First-principles data

When a Si DB backed by three C atoms near the 4H-SiC(11-20)/SiO2 interface (interface 2, depth 0.8 Å on the 4H-SiC side) is calculated with HSE06 (remark: one site in one model; shallow levels aren't counted), the thermodynamically stable charge state with E_F at the 4H-SiC valence band maximum is 1 e and the equilibrium defect charge with E_F aligned to the bottom of the conduction band of 4H-SiC is -1 e.